Computed values

Crystal & Space group & System & Theory & Result \\
\hline
ordered Na$_{0.5}$Li$_{0.5}$S & P3m1 & - & DFT-PBEsol & electron effective mass m* 0.49 mₑ \\
Si$_{6}$GeC$_{5}$ & P31m & +1.5% uniaxial strain along [11-20] & DFT (r2SCAN) & avg. transverse strain ε$_{T}$ -0.201 % \\